When a thin film exposing the (10-11) face of HfB2 (t ≈ 15 Å, outermost Hf atoms replaced with V) is calculated with DFT-PBEsol, the E_vac − EF is 4.89 eV. We ran DFT-r2SCAN on the TiNiAl6(010) surface (space group C2/m, no. 12) (5.9 Å slab) and found that its E_vac − EF is 4.39 eV. When a sheet of CoTeS (space group P3m1) (2 layers) is calculated with rVV10 (remark: doubtful), the E_vac − EF is 4.58 eV. We ran DFT-PBEsol on the SrMgAg(001) surface (space group Pnma, no. 62) (8.8 Å slab) and found that its E_vac − EF is 2.62 eV. When the (110) surface of Fr3Bi (space group Fm-3m) (9.9 Å film) is calculated with DFT-PBEsol, the E_vac − EF is 2.34 eV. We ran DFT-HSE06 on the (100) surface of NiAl2 (space group Immm) (6.2 Å film) (remark: doubtful: the k-mesh, or the interpolation on it, may be too coarse) and found that its E_vac − EF is 4.58 eV. When the Ta2Pd(001) surface (space group P4/nmm, no. 129) (9.3 Å slab) is calculated with MS1, the E_vac − EF is 4.22 eV. When the (11-20) surface of Ta4Mo3 (space group R3m) (11.3 Å film) is calculated with rev-vdW-DF2, the E_vac − EF is 4.99 eV. We ran vdW-DF2 on the (100) surface of Ti2VSi2Ge (space group Cmmm) (10.6 Å film) and found that its E_vac − EF is 4.32 eV. We ran DFT-r2SCAN on the (001) surface of NbRh (space group Pmma) (14.4 Å film) and found that its E_vac − EF is 4.35 eV. We ran rev-vdW-DF2 on the SrCa2Zn2(100) surface (space group Cmmm, no. 65) (4.4 Å slab) and found that its E_vac − EF is 2.82 eV. When the Ca2Mg3La(110) surface (space group P4/mmm, no. 123) (11.0 Å slab) is calculated with r2SCAN+SOC, the E_vac − EF is 3.03 eV. We ran DFT-HSE06 on the Y6ZnSe5(010) surface (space group C2/m, no. 12) (12.1 Å slab) and found that its E_vac − EF is 2.59 eV. We ran DFT-HSE06 on the ZrNiAuAl(10-10) surface (space group P-3m1, no. 164) (14.7 Å slab) and found that its E_vac − EF is 3.74 eV. When the (101) surface of TiPd3Zn2 (space group P4/mmm) (11.0 Å film) is calculated with DFT-r2SCAN, the E_vac − EF is 4.23 eV. When the (11-20) surface of CaZn (space group R-3m) (6.5 Å film) is calculated with DFT-r2SCAN, the E_vac − EF is 3.22 eV.